First-principles data

Task: estimate the Boltzmann equation in PET-MAD, on a structure that the potential relaxed and DFT didn't result for Zn3InPSe3 in R3m (temperature: 300).
Answer: relative coherence contribution to the lattice thermal conductivity at room temperature (BTE, machine-learned potential) 0.68 %, relative weight of the four-phonon channel in the scattering of phonons that carry heat, from MLIP-based Boltzmann transport at room temperature 15.8 %, phonon MFP at 50% of cumulative κL at room temperature from the Boltzmann transport equation with an MLIP 124.1 nm, aa component of the lattice thermal conductivity tensor at room temperature (phonon Boltzmann equation, ML interatomic potential) 15.61 W/m·K, MLIP-based phonon thermal conductivity in the b direction at room temperature from Boltzmann transport theory 15.61 W/m·K and phonon thermal conductivity along the c axis at room temperature from the BTE with an ML potential 12.13 W/m·K

Task: estimate the Boltzmann equation in PET-MAD, on a structure that the potential relaxed and DFT didn't result for KLi2Al3As2P2 in I-4m2 (temperature: 300).
Answer: relative coherence contribution to the lattice thermal conductivity at room temperature (BTE, machine-learned potential) 2.71 %, relative weight of the four-phonon channel in the scattering of phonons that carry heat, from MLIP-based Boltzmann transport at room temperature 17.8 %, phonon MFP at 50% of cumulative κL at room temperature from the Boltzmann transport equation with an MLIP 24.5 nm, aa component of the lattice thermal conductivity tensor at room temperature (phonon Boltzmann equation, ML interatomic potential) 7.18 W/m·K, MLIP-based phonon thermal conductivity in the b direction at room temperature from Boltzmann transport theory 7.18 W/m·K and phonon thermal conductivity along the c axis at room temperature from the BTE with an ML potential 1.60 W/m·K